We ran transition-state theory on r2SCAN+rVV10 on the reaction OH* + Hthd → thd* + H2O (Hthd = 2,2,6,6-tetramethyl-3,5-heptanedione (enol)) on amorphous Al2O3 film surface with an areal OH density of 7.2/nm² (2.22 nm² cell, gas at 10 Pa) (remark: not checked against measurements; one patch of a glass that a learned potential made; the slab has a lower form) and found that its Ea,des of the gaseous product at 250 °C (Arrhenius) is 0.70 eV, its log10 of the prefactor of desorption of the gaseous product in s⁻¹ at 250 °C is 16.8 and its lg(k_des/s⁻¹) for gaseous product desorption, T = 250 °C is 10.0.
When the reaction O-H* + HfCp(OMe)3 → O-Hf(C5H5)(OMe)2* + MeOH (HfCp(OMe)3 = (cyclopentadienyl)trimethoxohafnium) on amorphous Ta2O5 film surface with an areal OH density of 4.7/nm² (1.27 nm² cell, gas at 10 Pa) is calculated with transition-state theory on r2SCAN+rVV10 (remark: not checked against measurements; one patch of a glass that a learned potential made; the slab has a lower form; with estimated vibrations), the Ea,des of the gaseous product at 250 °C (Arrhenius) is 1.03 eV, the log10 of the prefactor of desorption of the gaseous product in s⁻¹ at 250 °C is 19.7 and the lg(k_des/s⁻¹) for gaseous product desorption, T = 250 °C is 9.7.
We ran transition-state theory on r2SCAN+rVV10 on the reaction MoO2Br* + H2 → MoHO2* + HBr on O-MoO2Br*-bearing amorphous SiO2 surface with 4.1 OH per nm², made by O-H* + MoO2Br2 → O-MoO2Br* + HBr (1.45 nm² cell, gas at 10 Pa) (remark: not checked against measurements; one patch of a glass that a learned potential made; the reference surface relaxed to a lower form; the slab has a lower form) and found that its Ea,des of the gaseous product at 250 °C (Arrhenius) is 0.27 eV, its log10 of the prefactor of desorption of the gaseous product in s⁻¹ at 250 °C is 15.1 and its lg(k_des/s⁻¹) for gaseous product desorption, T = 250 °C is 12.5.
We ran transition-state theory on optB88-vdW//r2SCAN+rVV10 on the reaction [C2H5S]* + Ru(tmm)(CO)3 → [C2H5S]Ru(tmm)(CO)2* + CO (Ru(tmm)(CO)3 = tricarbonyl(trimethylenemethane)ruthenium) at a full inhibitor layer of ethanethiol (bound by EtSH → C2H5S* + ½ H2; 6.1 per nm²), less one molecule per cell, on bare Cu(111) (1.48 nm² cell, gas at 10 Pa) (remark: not checked against measurements; with estimated vibrations) and found that its Ea,des of the gaseous product at 250 °C (Arrhenius) is 0.16 eV and its lg(k_des/s⁻¹) for gaseous product desorption, T = 250 °C is 12.5.
When the reaction C4H9S* + NH3 → BuSH + NH2* at a full inhibitor layer of butanethiol (bound by BuSH → C4H9S* + ½ H2; 5.7 per nm²) on bare Ru(0001) (1.57 nm² cell, gas at 10 Pa) is calculated with transition-state theory on rev-vdW-DF2//r2SCAN+rVV10 (remark: r2SCAN+rVV10 missed its lab check on layers' densities and losses), the Ea,des of the gaseous product at 250 °C (Arrhenius) is 0.64 eV and the lg(k_des/s⁻¹) for gaseous product desorption, T = 250 °C is 12.9.
We ran transition-state theory on optB88-vdW//r2SCAN+rVV10 on the reaction [C6H6N]* + HfI4 → I* + [C6H6N]HfI3 at a full inhibitor layer of aniline (bound by aniline + OH* → C6H6N* + H2O; 4.2 per nm²) on amorphous HfO2 film surface with an areal OH density of 6.7/nm² (1.19 nm² cell, gas at 10 Pa) (remark: not checked against measurements; one patch of a glass that a learned potential made; with estimated vibrations) and found that its Ea,des of the gaseous product at 250 °C (Arrhenius) is 1.02 eV and its lg(k_des/s⁻¹) for gaseous product desorption, T = 250 °C is 9.8.
We ran transition-state theory on ωB97M-V//r2SCAN+rVV10 on the reaction OH* + Hacac → acac* + H2O (Hacac = acetylacetone (enol)) on amorphous TiO2 film surface with an areal OH density of 4.1/nm² (1.46 nm² cell, gas at 10 Pa) (remark: not checked against measurements; one patch of a glass that a learned potential made; with estimated vibrations) and found that its Ea,des of the gaseous product at 250 °C (Arrhenius) is 1.16 eV and its lg(k_des/s⁻¹) for gaseous product desorption, T = 250 °C is 5.1.
We ran transition-state theory on r2SCAN+rVV10 on the reaction [C3H4F3S]* + MoO2Cl2 → Cl* + [C3H4F3S]MoO2Cl at a full inhibitor layer of CF3C2H4SH (bound by CF3C2H4SH + NH2* → C3H4SF3* + NH3; 3.4 per nm²) on amorphous Si3N4, surface groups: 4.3 NH2/nm² + 4.3 NH/nm² (1.16 nm² cell, gas at 10 Pa) (remark: not checked against measurements; its edge-sharing tetrahedra may be unusually reactive; one patch of a glass that a learned potential made; the slab has a lower form; with estimated vibrations) and found that its Ea,des of the gaseous product at 400 °C (Arrhenius) is 0.84 eV, its log10 of the prefactor of desorption of the gaseous product in s⁻¹ at 400 °C is 19.2 and its lg(k_des/s⁻¹) for gaseous product desorption, T = 400 °C is 12.8.
We ran transition-state theory on optB88-vdW//r2SCAN+rVV10 on the reaction O-H* + SiMe3(NMe2) → O-SiMe3* + HNMe2 (SiMe3(NMe2) = (dimethylamino)trimethylsilane) on wurtzite CoO(0001) with 5.7 bridging OH per nm² (a model of cobalt's native oxide) (1.40 nm² cell, gas at 10 Pa) (remark: not checked against measurements; this method nearly closes the oxide's gap; with estimated vibrations) and found that its Ea,des of the gaseous product at 250 °C (Arrhenius) is 0.36 eV and its lg(k_des/s⁻¹) for gaseous product desorption, T = 250 °C is 12.8.
When the reaction O-H* + Hf(NMe2)4 → O-Hf(NMe2)3* + HNMe2 (Hf(NMe2)4 = tetrakis(dimethylamido)hafnium) on amorphous MoO3 with an OH density of 4.1 nm⁻², as a model of native Mo oxide (1.46 nm² cell, gas at 10 Pa) is calculated with transition-state theory on rev-vdW-DF2//r2SCAN+rVV10 (remark: not checked against measurements; a structure isn't fully relaxed; an upper limit; its electronic state is in doubt; one patch of a glass that a learned potential made; the path was followed in a higher electronic state), the Ea,des of the gaseous product at 250 °C (Arrhenius) is 1.09 eV and the lg(k_des/s⁻¹) for gaseous product desorption, T = 250 °C is 8.2.
We ran transition-state theory on r2SCAN+rVV10 on the reaction N-H* + MoO2Cl2 → N-MoO2Cl* + HCl on AlN(0001) with θ(NH2) = 0.75 and θ(NH3) = 0.25 per top-layer Al atom (1.00 nm² cell, gas at 10 Pa) (remark: not checked against measurements; other bonds change too; the adsorbed by-product has given its proton to another atom; the polar slab has an unscreened field) and found that its Ea,des of the gaseous product at 250 °C (Arrhenius) is 0.81 eV, its log10 of the prefactor of desorption of the gaseous product in s⁻¹ at 250 °C is 16.6 and its lg(k_des/s⁻¹) for gaseous product desorption, T = 250 °C is 8.8.
When the reaction O-H* + Ru(EtCp)2 → O-Ru(EtCp)* + EtCpH (Ru(EtCp)2 = bis(ethylcyclopentadienyl)ruthenium) at a full inhibitor layer of acetic acid (bound by AcOH + OH* → C2H3O2* + H2O; 3.4 per nm²), less one molecule per cell, on native oxide of tungsten, modeled as amorphous WO3 with 4.1 OH per nm² (1.46 nm² cell, gas at 10 Pa) is calculated with transition-state theory on HSE06-D3(BJ)//r2SCAN+rVV10 (remark: not checked against measurements; one patch of a glass that a learned potential made; the separated products may be too high; with estimated vibrations), the Ea,des of the gaseous product at 250 °C (Arrhenius) is 0.83 eV and the lg(k_des/s⁻¹) for gaseous product desorption, T = 250 °C is 11.6.